Computed values

PET-OMat-S (machine-learned potential) run on IrSn2 (P4_2/mnm, no. 136) finished: structural energy difference relative to the Fm-3m form = 80.45 meV per atom
DFT-PBEsol run on ZrGe (zirconium monogermanide) (F-43m, no. 216) finished: structural energy difference relative to the Fm-3m form = 1106 meV per atom
LDA (VWN) run on Cu3Al (P6_3/mmc, no. 194) (remark: doubtful: it includes the strain energy of another functional's geometry) finished: structural energy difference relative to the Fm-3m form = -23.42 meV per atom
WC run on TiCu2Ga (P4/mmm, no. 123) (remark: doubtful: it includes the strain energy of another functional's geometry) finished: structural energy difference relative to the Fm-3m form = 96.02 meV per atom
hybrid DFT (HSE06) run on Y2ZnAl (Amm2, no. 38) (remark: doubtful: it includes the strain energy of another functional's geometry) finished: structural energy difference relative to the Fm-3m form = 37.31 meV per atom
DFT (r2SCAN) run on Sr2AuP (R3m, no. 160) finished: structural energy difference relative to the Fm-3m form = 31.45 meV per atom